compound, space group, case, method, remark, result
intermetallic Au3Ag7Zn, P3, "Au_i^{0}, 33-atom supercell, referenced to the pure elements", DFT (r2SCAN), -, energy of formation -0.65 eV
intermetallic Pd2NiAu, R-3m, "(11-20) surface, t_film = 6.9 Å", hybrid DFT (HSE06), "doubtful: the cells may be in different spin or electronic states, so their differences needn't come from the stated change", "near-Fermi-level density of states (DOS, window half-width ≈ 0.2 eV) 0.225 states/eV per atom; spin polarization P close to the Fermi level 4.69 %; highest spin moment of any atom 1.459 μ_B"
intermetallic Fe2Co3, R-3m, "(10-11) surface, t_film = 6.4 Å", DFT (LDA), not the ground state, magnetic moment 2.03 μB per atom
In3SbTe2, C2/c, -, DFT-PBEsol, -, heat of formation -0.22 eV per atom
ScCuOS, R-3m, "(11-20) surface, t_film = 7.2 Å", hybrid DFT (HSE06), -, ⟨dNN⟩ 2.104 Å; film thickness (nucleus to nucleus) 6.538 Å; shortest interatomic contact 1.979 Å
intermetallic Pd6CuBi, P4/mmm, "Sb_Bi, 1 in every 4 substituted", rev-vdW-DF2, -, "near-Fermi-level density of states (DOS, window half-width ≈ 0.4 eV) 0.917 states/eV per atom"
intermetallic Mn2Fe3Co2, -, "(110) slab, slab thickness of about 11 Å, indexed in the ordered cell, Co atoms nearest the surface replaced with Pd", hybrid DFT (HSE06), -, magnetic moment 2.52 μB per atom
potassium thallium chloride (KTlCl4), I41/a, -, PET-OMAD-S (machine-learned potential), -, VRH shear modulus G 4.59 GPa; Hill-averaged Young's modulus 12.26 GPa; C11 19.63 GPa; C12 11.34 GPa; C13 8.52 GPa; C33 17.33 GPa